First-principles data

Crystal	Symmetry	Case	Method	Result
Hf2ZrSiO8	R3m	-	DFT (r2SCAN)	heat of formation -3.17 eV/atom
hafnium titanium nitride (Hf3TiN4)	R-3m	(0001)-plane biaxial strain: +2%	DFT-PBEsol	atomic volume 11.1 A^3/atom
Co3PtSi4	R3	-	DFT (r2SCAN)	DOS within ~0.2 eV of EF 0.412 states/eV per atom
W2IrPt	Pmm2	-	PET-OMat-S (machine-learned potential)	heat of formation -0.28 eV/atom